DFT results

BaGa2GeS6 (space group P1) by r²SCAN => isochoric specific heat at 298 K 0.412 J/(g K)